compound & space group & system & theory & result & experiment \\
\hline
tetragonal V$_{3}$As$_{2}$O$_{9}$ & P4bm, no. 100 & double counting: following, kelvin: 600 & r2SCAN+DMFT at 600 K, paramagnetic & paramagnet's gap by DMFT 1.6 eV; paramagnet's largest lasting local moment along one axis by DMFT 1.03 μB; largest instantaneous local moment along one axis by DMFT 1.59 μB & - \\
tetragonal Fe2B & I4/mcm & double counting: fixed, kelvin: 600 & r2SCAN+DMFT at 600 K with a fixed double counting, paramagnetic & paramagnet's gap by DMFT 0.0 eV & Fe2B (I4/mcm): band gap 0 eV (a metal, no gap) \\